Compound  Symmetry  System  Theory  Remark  Result  measured
Sr2HfSnO6  Fm-3m  at the lattice parameters of Sr2HfGeO6  r²SCAN  -  mean nearest-neighbor separation 2.132 Å; mean distance d_avg of the 6 nearest atoms from the Sn site 1.964 Å  -
fluorite-type PtGa2  -  -  GGA-PBEsol  -  mean nearest-neighbor separation 2.564 Å; lattice constant a 5.920 Å; mean distance d_avg of the 4 nearest atoms from the Ga site 2.564 Å  a = 5.91 Å (C1 (fluorite or antifluorite type))
NiCuAl2  P4/mmm  +3.6% biaxial strain in the (001) plane, other dimensions held  GGA-PBEsol  -  mean nearest-neighbor separation 2.556 Å; minimum first-shell distance around Cu 2.612 Å; first-shell Cu bond distance (max.) 2.612 Å  -
In2SbAl2As5  R3m  on the lattice of In2GaAl2As5  GGA-PBEsol  -  mean nearest-neighbor separation 2.489 Å; mean distance d_avg of the 4 nearest atoms from the Sb site 2.697 Å  -
TiS2  -  freestanding sheet  GGA-PBEsol  -  mean nearest-neighbor separation 2.402 Å; separation of the outermost nuclei along the surface normal 2.847 Å; lattice constant a 3.351 Å; mean distance d_avg of the 6 nearest atoms from the Ti site 2.402 Å  -
Al8Te4Se3S  P3m1  at the lattice parameters of Ga8Te4Se3S  r²SCAN+D3(BJ)  -  mean nearest-neighbor separation 2.525 Å; mean distance d_avg of the 4 nearest atoms from the Al site 2.545 Å  -
SrSnO3  Pm-3m  on the lattice of SrRuO3  GGA-PBEsol  -  mean nearest-neighbor separation 2.115 Å; mean distance d_avg of the 6 nearest atoms from the Sn site 1.954 Å  -
TiSiO4  C2  +1.5% biaxial (100) strain at constant perpendicular cell length  GGA-PBE  -  mean nearest-neighbor separation 1.709 Å; minimum first-shell distance around Ti 1.816 Å; first-shell Ti bond distance (max.) 1.830 Å  -
M'-YTaO4  -  +1.6% biaxial (001) strain at constant perpendicular cell length  GGA-PBE  -  mean nearest-neighbor separation 2.000 Å; minimum first-shell distance around O 1.895 Å; first-shell O bond distance (max.) 2.017 Å  -
Li2Si  R-3m  -3% strain along [0001], no Poisson relaxation  GGA-PBEsol  -  mean nearest-neighbor separation 2.465 Å; minimum first-shell distance around Li 2.541 Å; first-shell Li bond distance (max.) 3.102 Å  -
SbBN2  C2/m  +2.4% biaxial (100) strain at constant perpendicular cell length  rVV10  -  mean nearest-neighbor separation 1.643 Å; minimum first-shell distance around Sb 2.051 Å; first-shell Sb bond distance (max.) 2.151 Å  -
3R-CuRhO2  -  +3.6% biaxial (0001) strain at constant perpendicular cell length  GGA-PBE  -  mean nearest-neighbor separation 1.936 Å; minimum first-shell distance around O 1.879 Å; first-shell O bond distance (max.) 2.109 Å  -
NiAs-type AuSn  -  +3% biaxial (10-10) strain at constant perpendicular cell length  r²SCAN  -  mean nearest-neighbor separation 2.906 Å; minimum first-shell distance around Sn 2.929 Å; first-shell Sn bond distance (max.) 2.937 Å  -
ordered In0.25Ga0.75S  P3m1  at the lattice parameters of InGa3Se4  PBE+D3(BJ)  -  mean nearest-neighbor separation 2.452 Å; mean distance d_avg of the 3 nearest atoms from the S site 2.452 Å  -
cubic perovskite CsCdF3  Pm-3m  -2.4% biaxial strain in the (001) plane, other dimensions held  GGA-PBEsol  -  mean nearest-neighbor separation 2.366 Å; minimum first-shell distance around Cd 2.175 Å; first-shell Cd bond distance (max.) 2.229 Å  -
WSSe  -  freestanding sheet, +4% uniaxial strain along the shortest lattice vector, other dimensions fixed  r²SCAN  -  mean nearest-neighbor separation 2.444 Å; separation of the outermost nuclei along the surface normal 3.387 Å; minimum first-shell distance around S 2.398 Å; first-shell S bond distance (max.) 2.434 Å  -
MoHfTe4  P-6m2  on the lattice of MoReTe4  rev-vdW-DF2  -  mean nearest-neighbor separation 2.789 Å; mean distance d_avg of the 6 nearest atoms from the Hf site 2.843 Å  -
Cu4In7Sn  P-43m  on the lattice of Au4In7Sn  GGA-PBE  -  mean nearest-neighbor separation 2.875 Å; mean distance d_avg of the 8 nearest atoms from the Cu site 2.888 Å  -
HgZnS2  Cm  +1.6% biaxial strain in the (001) plane, other dimensions held  r²SCAN  -  mean nearest-neighbor separation 2.413 Å; minimum first-shell distance around Hg 2.565 Å; first-shell Hg bond distance (max.) 2.606 Å  -
CuAu-ordered InGaSb2  P-4m2  -4.5% biaxial strain in the (110) plane, other dimensions held  GGA-PBE  -  mean nearest-neighbor separation 2.670 Å; minimum first-shell distance around In 2.765 Å; first-shell In bond distance (max.) 2.765 Å  -
Fe3Ni4Hg  Pmmm  +1.6% biaxial (001) strain at constant perpendicular cell length  GGA-PBE  -  mean nearest-neighbor separation 2.532 Å; minimum first-shell distance around Fe 2.477 Å; first-shell Fe bond distance (max.) 2.776 Å  -
antifluorite Mg2Sn  Fm-3m  +4.5% shear strain between [001] and [110]  GGA-PBE  -  mean nearest-neighbor separation 2.911 Å; minimum first-shell distance around Mg 2.911 Å; first-shell Mg bond distance (max.) 2.990 Å  -
HfS2  P-3m1  on the lattice of PtS2  PBE+D3(BJ)  -  mean nearest-neighbor separation 2.461 Å; mean distance d_avg of the 6 nearest atoms from the Hf site 2.461 Å  -
Mn3OF5  P-1  +4.5% biaxial (001) strain at constant perpendicular cell length  GGA-PBEsol  not the ground state  mean nearest-neighbor separation 2.036 Å; minimum first-shell distance around O 1.921 Å; first-shell O bond distance (max.) 1.998 Å  -